First-principles data

According to HSE06@PBE, a (0 1 0)-oriented surface of ordered Sn0.5Ge0.5S0.5Te0.5 (space group #8) (4.2 Å thick) has an electron affinity χ of 3.6 eV. At the DFT-r2SCAN level, a (1 1 0)-oriented surface of half-Heusler ScNiSb (space group #216) (4.3 Å thick) shows an electron affinity χ of 3.4 eV. At the DFT-PBE level, a (0 0 1)-oriented surface of TiO2 (space group #62) (9.0 Å thick) shows an electron affinity χ of 3.9 eV. Experiment gives TiO2 (rutile, P42/mnm) an electron affinity of 3.9 eV (approximate). According to DFT-PBE, a (11-20)-oriented surface of HgSnCO (space group #160) (10.9 Å thick) has an electron affinity χ of 4.9 eV.